[r2SCAN] amorphous In-Ga-Zn-O (In:Ga:Zn = 2:3:1), O atom (bonded to 3 Ga; 2.87 Å from the defect) at interstitial H (charge -1; as H on metal; nearest metals Ga at 1.5 Å, Ga at 1.9 Å, Ga at 3.1 Å, Ga at 3.6 Å and In at 3.8 Å) (remark: such values missed their lab check; a learned potential made the glass; usually not the lowest form at this charge; includes a lasting rearrangement of the glass): oxygen-17 quadrupolar coupling C_Q = 5.40 MHz, quadrupole asymmetry parameter η = 0.42